According to PBEsol (partly with r2SCAN force constants) + T-matrix and Boltzmann transport, a substitutional Zr impurity at the C site (Zr_{C}) in 4H-silicon carbide (4H polytype, C k site, charge state +2, Zr relaxed off-site, free-carrier scattering neglected, directionally averaged) (remark: the same calculation in r2SCAN missed its lab check on dopants that give free carriers; the defect's scattering is probably a little low; from a small supercell, whose images affect the defect strongly) has a lattice thermal conductivity at 300 K for a defect concentration of 1 × 10¹⁷ cm⁻³ of 421 W/m·K, a κph (T = 300 K, n_def = 1 × 10¹⁸ cm⁻³) of 392 W/m·K, a 300 K lattice thermal conductivity at a defect density of 1E19 cm-3 of 266 W/m·K and a lattice thermal conductivity at 300 K for a defect concentration of 1 × 10²⁰ cm⁻³ of 109 W/m·K.